Within HSE06, the complex formed by substitutional Ti on the Al site and substitutional Ge on the Al site in wurtzite AlN (charge -1, spin 1/2, about Cs symmetry, nucleus: Al with 4 N at 1.80 to 1.91 Å, 3.05 Å from the atom with the most spin, mean of 2 alike) (remark: the isotropic part lacks core polarization) is found to have an aluminum-27 A-tensor principal value closest to zero of -0.50 MHz, an intermediate-magnitude principal value of the ²⁷Al hyperfine tensor of -2.00 MHz and a largest-magnitude principal component of A(²⁷Al) of -2.42 MHz.
The complex formed by substitutional La on the Al site and substitutional La on the Al site in sapphire (Al2O3) (charge +1, spin 1/2, about C1 symmetry, nucleus: Al with 6 O at 1.81 to 1.97 Å, 1.97 Å from the atom with the most spin) was studied in HSE06 (remark: the isotropic part lacks core polarization), where its aluminum-27 A-tensor principal value closest to zero equals -4.73 MHz, its intermediate-magnitude principal value of the ²⁷Al hyperfine tensor equals -11.3 MHz and its largest-magnitude principal component of A(²⁷Al) equals -11.4 MHz.